{"compound": "Co₃NiSi₈", "space_group": "C2/m", "system": "neutral Co_Si (site 4 of 4), supercell size: 36 atoms", "method": "DFT (PBEsol)", "mean radial shift ⟨Δr⟩ of the defect's first neighbours (negative if inward) [Å]": -0.016, "greatest distance moved by any host atom [Å]": 0.050}